DFT results

F on S's site in Si2SeS3 (Cm) (site 2a at 0.12 0 0.91) was studied in r²SCAN+rVV10 with HSE06 band edges, where its E(1+/0) - E_VBM equals 1.33 eV, its E_CBM - E(1+/0) equals 2.16 eV, its E(0/1-) - E_VBM equals 2.37 eV and its E_CBM - E(0/1-) equals 1.12 eV. An interstitial Mn atom in o-hafnium dioxide (Pca2_1) was studied in r²SCAN with HSE06 band edges (remark: further charges may be stable), where its E(4+/3+) - E_VBM equals 1.93 eV, its E_CBM - E(4+/3+) equals 4.16 eV, its E(3+/2+) - E_VBM equals 2.55 eV, its E_CBM - E(3+/2+) equals 3.53 eV, its E(2+/1+) - E_VBM equals 3.53 eV and its E_CBM - E(2+/1+) equals 2.56 eV. Tb replacing Zn in ordered ZnTe0.25Se0.75 (P-43m) was studied in HSE06 (remark: 4f levels left out), where its E(1+/0) - E_VBM equals 2.11 eV and its E_CBM - E(1+/0) equals 0.02 eV. An interstitial H atom in cubic double perovskite barium magnesium tungstate was studied in r²SCAN with HSE06 band edges (remark: further charges may be stable), where its E(1+/0) - E_VBM equals 3.46 eV and its E_CBM - E(1+/0) equals 0.86 eV. Within HSE06, Li replacing Cd in cadmium scandium selenide CdSc2Se4 (Fd-3m) is found to have an E(0/1-) - E_VBM of 0.04 eV and an E_CBM - E(0/1-) of 1.31 eV. Ag vacancy in AgInTeS (Cc) was studied in HSE06, where its E(0/1-) - E_VBM equals 0.04 eV and its E_CBM - E(0/1-) equals 1.11 eV. N replacing Se in aluminium selenide (Cc) (Wyckoff position 4a (0.16, 0.08, 0.38)) was studied in r²SCAN+rVV10 with HSE06 band edges (remark: further charges may be stable), where its E(0/1-) - E_VBM equals 0.63 eV and its E_CBM - E(0/1-) equals 2.34 eV. Within r²SCAN with HSE06 band edges, Fe replacing Zn in zinc-blende ZnS is found to have an E(1+/0) - E_VBM of 1.09 eV, an E_CBM - E(1+/0) of 2.29 eV, an E(0/1-) - E_VBM of 2.88 eV and an E_CBM - E(0/1-) of 0.49 eV. As measured, ZnS (phase not stated) has a defect level above the valence band of 1.75 eV (for Fe, single donor (0/+)). Within HSE06, Mg replacing Na in sodium lutetium sulfide (R-3m) (remark: further charges may be stable) is found to have an E(1+/0) - E_VBM of 3.23 eV and an E_CBM - E(1+/0) of 0.05 eV. Within DD-RSH-CAM, a Be-on-Si antisite defect in chalcopyrite beryllium silicon nitride is found to have an E(1-/2-) - E_VBM of 2.65 eV and an E_CBM - E(1-/2-) of 3.15 eV. Within r²SCAN with HSE06 band edges, N replacing O in celestine (strontium sulphate) (Pnma) (Wyckoff position 8d at (0.08, 0.02, 0.81)) is found to have an E(2+/1+) - E_VBM of 1.35 eV, an E_CBM - E(2+/1+) of 6.74 eV, an E(1+/0) - E_VBM of 1.59 eV, an E_CBM - E(1+/0) of 6.50 eV, an E(0/1-) - E_VBM of 2.72 eV and an E_CBM - E(0/1-) of 5.37 eV. Within HSE06, As replacing Se in tantalum palladium selenide Ta2Pd3Se8 (Pbam) (Wyckoff site 4g, x = 0.03, y = 0.84, z = 0) is found to have an E(0/1-) - E_VBM of 0.35 eV and an E_CBM - E(0/1-) of 0.89 eV. Li replacing Ca in calcium scandium sulfide CaSc2S4 (Pnma) was studied in HSE06 (remark: further charges may be stable), where its E(0/1-) - E_VBM equals 0.03 eV and its E_CBM - E(0/1-) equals 2.24 eV. Within HSE06, a Se vacancy in ordered Mg0.5Hg0.25Cd0.25Se (I-42m) (remark: further charges may be stable) is found to have an E(2+/0) - E_VBM of 1.17 eV and an E_CBM - E(2+/0) of 0.81 eV. A N-on-Ga antisite defect in ordered Sc0.25Ga0.75N (Cm) (Wyckoff position 2a (0.5, 0, 0.49)) was studied in HSE06 (remark: further charges may be stable), where its E(2+/1+) - E_VBM equals 1.36 eV, its E_CBM - E(2+/1+) equals 2.03 eV, its E(1+/0) - E_VBM equals 1.64 eV, its E_CBM - E(1+/0) equals 1.74 eV, its E(0/1-) - E_VBM equals 2.42 eV and its E_CBM - E(0/1-) equals 0.97 eV. Interstitial Te in Mg3TeO6 (R-3) was studied in HSE06, where its E(4+/3+) - E_VBM equals 2.84 eV, its E_CBM - E(4+/3+) equals 2.26 eV, its E(3+/2+) - E_VBM equals 2.92 eV and its E_CBM - E(3+/2+) equals 2.18 eV.